Calculated properties

crystal; space group; theory; result
Fe3Ni4Zn; Pmmm; r2SCAN; "resistivity × MFP, worst axis 15.0 ×10⁻¹⁶ Ω m²; degree of transport spin polarisation 61 %"
RbK6NaO; P1; r2SCAN; "quadrupole asymmetry parameter for oxygen 0.66; magnitude of e²qQ/h at the O site 0.051 MHz; highest zero-field quadrupole resonance frequency of the O nuclei 0.014 MHz"
Ba2Rh5B4; Fmmm; r2SCAN; atomic volume 15 A^3/atom
Cs2NaIF6; P-1; r2SCAN; "nearest-neighbour I–F distance 2.03 angstrom; nearest-neighbour Na–F distance 2.24 angstrom; nearest-neighbour Cs–F distance 2.98 angstrom"
Y4NiGe8; Pmm2; r2SCAN; "shear modulus G 53.0 GPa; tensile modulus 131 GPa; Poisson's ratio ν 0.24; density 6.28 g/cm3; bulk modulus of elasticity 82.7 GPa; universal anisotropy index (5G_V/GR + KV/KR − 6) 0.53"
La2PuS5; Pnma; r2SCAN; "nearest-neighbour Pu–S distance 2.70 angstrom; nearest-neighbour La–S distance 2.97 angstrom"
BaNi2SbAs; P4/nmm; r2SCAN; density 7.31 g/cm3
Mg3RhAl3Ge2; P-62m; r2SCAN; "EFG tensor eigenvalue Vzz for Mg -0.84 ×10²¹ V/m²; quadrupole asymmetry parameter for magnesium 0.17; magnitude of e²qQ/h at the Mg site 4.06 MHz; highest zero-field quadrupole resonance frequency of the Mg nuclei 1.21 MHz; EFG tensor eigenvalue Vzz for Rh 5.47 ×10²¹ V/m²; quadrupole asymmetry parameter for rhodium 0.00"
CuCdF4; I4/mcm; r2SCAN+U; "average partial charge on copper by Bader partitioning 1.42 e; average partial charge on cadmium by Bader partitioning 1.55 e; average partial charge on fluorine by Bader partitioning -0.74 e"
NaAgPuBr6; P-31c; r2SCAN+rVV10; atomic volume 30 A^3/atom
Sn(HF2)F3; C2/c; r2SCAN+rVV10; me* 0.68 m_0
GaP3O9 (gallium metaphosphate); Cc; r2SCAN; atomic volume 12 A^3/atom